* amorphous In-Ga-Zn-O (In:Ga:Zn = 4:2:3), O atom (bonded to 2 In, 1 Ga and 1 Zn; 3.08 Å from the defect) at interstitial H (charge -1; as H on metal; nearest metals In at 1.8 Å, Zn at 1.8 Å, Ga at 2.8 Å, In at 2.9 Å and Zn at 3.0 Å): r2SCAN meta-GGA (remark: not checked against measurements; a learned potential made the glass; usually not the lowest form at this charge; without the cell's charged background, about 0.2 eV higher per unit of positive charge; with the core hole its sign may differ) initial-state O 1s binding-energy shift (relative to its element's mean in the defect-free film) 0.18 eV, initial-state O 1s binding-energy shift (relative to the same atom without the defect) -0.27 eV
* amorphous In-Zn oxide (In:Zn = 1:3), O atom (bonded to 2 In and 1 Zn; 3.83 Å from the defect) at interstitial H (charge -1; as a hydroxyl; nearest metals Zn at 2.0 Å, Zn at 2.2 Å, Zn at 2.6 Å, In at 2.6 Å and Zn at 2.7 Å): r2SCAN meta-GGA (remark: not checked against measurements; a learned potential made the glass; it may ionize in a larger cell; metals trap two of the electrons, and in HSE06 such forms are almost never as stable as charge +1; without the cell's charged background, about 0.2 eV higher per unit of positive charge; with the core hole its sign may differ) initial-state O 1s binding-energy shift (relative to its element's mean in the defect-free film) -0.16 eV, initial-state O 1s binding-energy shift (relative to the same atom without the defect) 0.06 eV
* amorphous InGaZnO4, O atom (bonded to 3 In and 1 Zn; 3.24 Å from the defect) at an O vacancy (charge 0; the missing O was bonded to 1 In, 1 Ga and 2 Zn; nearest metals In at 1.7 Å, Zn at 1.9 Å, Zn at 2.1 Å, Ga at 2.6 Å and In at 3.3 Å): r2SCAN meta-GGA (remark: not checked against measurements; a learned potential made the glass; with the core hole its sign may differ) initial-state O 1s binding-energy shift (relative to its element's mean in the defect-free film) 0.16 eV, initial-state O 1s binding-energy shift (relative to the same atom without the defect) -0.02 eV
* amorphous InZnO_x (In/Zn = 1/1), O atom (bonded to 2 In and 3 Zn; 3.37 Å from the defect) at an O vacancy holding two H (charge +2; as one H on metal and a hydroxyl; the missing O was bonded to 2 In and 1 Zn; nearest metals Zn at 1.9 Å, In at 2.0 Å, In at 2.3 Å, In at 3.2 Å and In at 3.4 Å): r2SCAN meta-GGA (remark: not checked against measurements; a learned potential made the glass; without the cell's charged background, about 0.2 eV higher per unit of positive charge; with the core hole its sign may differ) initial-state O 1s binding-energy shift (relative to its element's mean in the defect-free film) 0.01 eV, initial-state O 1s binding-energy shift (relative to the same atom without the defect) -0.03 eV
* amorphous In-Ga-Zn-O (In:Ga:Zn = 1:3:2), O atom (bonded to 2 Ga and 1 Zn; 2.63 Å from the defect) at an O vacancy holding one H (charge +1; as H on metal; the missing O was bonded to 2 Ga and 1 Zn; nearest metals Ga at 1.7 Å, Zn at 1.9 Å, Ga at 2.1 Å, Ga at 2.9 Å and In at 3.5 Å): r2SCAN meta-GGA (remark: not checked against measurements; a learned potential made the glass; without the cell's charged background, about 0.2 eV higher per unit of positive charge; with the core hole its sign may differ) initial-state O 1s binding-energy shift (relative to its element's mean in the defect-free film) -0.06 eV, initial-state O 1s binding-energy shift (relative to the same atom without the defect) -0.19 eV
* amorphous GaZnO_x (Ga/Zn = 1/2), O atom (neighbours Ga at 1.88 Å (which has 4 O), Zn at 1.95 Å (4 O), Zn at 1.99 Å (4 O)), defect-free, melt-quenched sample 2: r2SCAN meta-GGA (remark: not checked against measurements; a learned potential made the glass) initial-state O 1s binding-energy shift (relative to its element's mean in the defect-free film) -0.53 eV
* amorphous InGaO_x (In/Ga = 1/1), O atom (of a hydroxyl; neighbours Ga at 1.95 Å (which has 5 O), In at 2.37 Å (4 O), In at 2.39 Å (6 O); H at 0.983 Å; 0.98 Å from the defect) at interstitial H (charge -1; as a hydroxyl; nearest metals Ga at 2.5 Å, In at 2.7 Å, Ga at 2.8 Å, In at 3.1 Å and Ga at 3.3 Å): r2SCAN meta-GGA (remark: not checked against measurements; a learned potential made the glass; it may ionize in a larger cell; metals trap two of the electrons, and in HSE06 such forms are almost never as stable as charge +1; includes a lasting rearrangement of the glass; without the cell's charged background, about 0.2 eV higher per unit of positive charge; with the core hole its sign may differ) initial-state O 1s binding-energy shift (relative to its element's mean in the defect-free film) 0.10 eV, initial-state O 1s binding-energy shift (relative to the same atom without the defect) 0.57 eV
* amorphous In-Zn oxide (In:Zn = 1:5), O atom (bonded to 1 In and 3 Zn; 3.67 Å from the defect) at an O vacancy holding two H (charge +2; as one H on metal and a hydroxyl; the missing O was bonded to 1 In and 3 Zn; nearest metals Zn at 1.9 Å, Zn at 2.2 Å, In at 2.3 Å, Zn at 2.8 Å and Zn at 3.1 Å): r2SCAN meta-GGA (remark: not checked against measurements; a learned potential made the glass; without the cell's charged background, about 0.2 eV higher per unit of positive charge; with the core hole its sign may differ) initial-state O 1s binding-energy shift (relative to its element's mean in the defect-free film) 0.63 eV, initial-state O 1s binding-energy shift (relative to the same atom without the defect) 0.39 eV